the reaction (EtCp)* → cyclo[C(CHCH3)CHCHCHCH]* + H* on Mo(110) was studied in optB88-vdW//rev-vdW-DF2 (remark: not checked against measurements), where its reaction energy (each species adsorbed separately) equals -0.57 eV.

HF adsorbed on clean Ge(100)-p(2×2) with tilted dimers, 1.6 molecules nm⁻² (A = 1.28 nm² per surface cell) was studied in r²SCAN+rVV10, where its mean Bader charge before the modification (surface Ge bonded to 1 F of the added atoms) equals 0.10 e, its mean Bader charge after the modification (surface Ge bonded to 1 F of the added atoms) equals 0.68 e, its mean length of the intact back bonds to Ge before the modification (surface Ge bonded to 1 F of the added atoms) equals 2.528 Å and its mean length of the intact back bonds to Ge after the modification (surface Ge bonded to 1 F of the added atoms) equals 2.473 Å.

Within r²SCAN+rVV10, rutile-type TiO<sub>2</sub> with 1 substitutional Al on the Ti sublattice and 1 interstitial H per 8-formula-unit cell ((110) film strained to lattice-match MoO<sub>2</sub>, minimum-energy configuration among those sampled, P1 space group) (remark: not checked against measurements) is found to have a computed band gap of 2.73 eV.

Within scalar-relativistic ωB97M-V, an isolated neutral Re–Pb atom pair (lowest state found, E(AB) − E(A) − E(B)) (remark: not checked against measurements) is found to have an interaction energy (0.45 Å apart) of 8063.0 eV, an interaction energy (0.5 Å apart) of 5592.1 eV, an interaction energy (0.6 Å apart) of 2894.9 eV, an interaction energy (0.7 Å apart) of 1616.5 eV, an interaction energy (0.8 Å apart) of 943.5 eV and an interaction energy (0.9 Å apart) of 570.6 eV.